DFT results

r2SCAN meta-GGA run on Nb2CoB2 (Immm) finished: reflectivity at 450 nm = 47 %, reflectivity at 550 nm = 52 %, reflectivity at 633 nm = 52 %, reflectivity at 650 nm = 53 %
r2SCAN meta-GGA run on Pd4Zn3In2 (C2/m) finished: reflectivity at 450 nm = 43 %, reflectivity at 550 nm = 54 %, reflectivity at 633 nm = 71 %, reflectivity at 650 nm = 72 %
r2SCAN meta-GGA run on Zr3BBi (Cmcm) finished: reflectivity at 450 nm = 45 %, reflectivity at 550 nm = 46 %, reflectivity at 633 nm = 49 %, reflectivity at 650 nm = 48 %
r2SCAN meta-GGA run on HfNbSi2 (Pmc21) finished: reflectivity at 450 nm = 47 %, reflectivity at 550 nm = 49 %, reflectivity at 633 nm = 54 %, reflectivity at 650 nm = 55 %
r2SCAN meta-GGA run on LaNiC (P4_2/mmc) finished: reflectivity at 450 nm = 42 %, reflectivity at 550 nm = 45 %, reflectivity at 633 nm = 42 %, reflectivity at 650 nm = 42 %
r2SCAN meta-GGA run on Ca2Au8Sn (C2/m) finished: reflectivity at 450 nm = 61 %, reflectivity at 550 nm = 69 %, reflectivity at 633 nm = 70 %, reflectivity at 650 nm = 71 %
r2SCAN+rVV10 run on Zr2Te3 (P2_1/m) finished: reflectivity at 450 nm = 38 %, reflectivity at 550 nm = 34 %, reflectivity at 633 nm = 34 %, reflectivity at 650 nm = 35 %
r2SCAN meta-GGA run on Mg3RhGa2 (Immm) finished: reflectivity at 450 nm = 49 %, reflectivity at 550 nm = 52 %, reflectivity at 633 nm = 59 %, reflectivity at 650 nm = 62 %
r2SCAN meta-GGA run on CaLa2Rh2 (P4/mbm) finished: reflectivity at 450 nm = 57 %, reflectivity at 550 nm = 52 %, reflectivity at 633 nm = 54 %, reflectivity at 650 nm = 56 %
r2SCAN meta-GGA run on LaCu12Be (Fm-3c) finished: reflectivity at 450 nm = 59 %, reflectivity at 550 nm = 62 %, reflectivity at 633 nm = 71 %, reflectivity at 650 nm = 74 %
r2SCAN meta-GGA run on La3Ru (Cmcm) finished: reflectivity at 450 nm = 55 %, reflectivity at 550 nm = 58 %, reflectivity at 633 nm = 57 %, reflectivity at 650 nm = 56 %
r2SCAN meta-GGA run on Sr2Ga3Si (Fmmm) finished: reflectivity at 450 nm = 41 %, reflectivity at 550 nm = 49 %, reflectivity at 633 nm = 44 %, reflectivity at 650 nm = 44 %
r2SCAN meta-GGA run on SrMgIr2Ga2 (P-3m1) finished: reflectivity at 450 nm = 52 %, reflectivity at 550 nm = 54 %, reflectivity at 633 nm = 57 %, reflectivity at 650 nm = 59 %
r2SCAN meta-GGA run on MgPdAl3 (Pnma) finished: reflectivity at 450 nm = 68 %, reflectivity at 550 nm = 68 %, reflectivity at 633 nm = 70 %, reflectivity at 650 nm = 70 %
r2SCAN meta-GGA run on CaSc4Se5 (C2/m) finished: reflectivity at 450 nm = 9 %, reflectivity at 550 nm = 22 %, reflectivity at 633 nm = 50 %, reflectivity at 650 nm = 54 %
r2SCAN+rVV10 run on Ba4Sb2F (I4/mmm) finished: reflectivity at 450 nm = 35 %, reflectivity at 550 nm = 37 %, reflectivity at 633 nm = 29 %, reflectivity at 650 nm = 27 %